First-principles data

orthorhombic ordered Hf₀.₂Zr₀.₄Ti₀.₄N in No. 71, (001) in-plane biaxial strain of -1%
functional: GGA-PBEsol
maximum first-shell Hf–neighbour separation r_max: 2.190 angstrom
ε_⊥ (normal to the (001) plane): 0.671 %

orthorhombic HfSiO₄ in No. 69, (100) in-plane biaxial strain of +1.2%
functional: GGA-PBEsol
maximum first-shell Hf–neighbour separation r_max: 1.946 angstrom
ε_⊥ (normal to the (100) plane): -1.301 %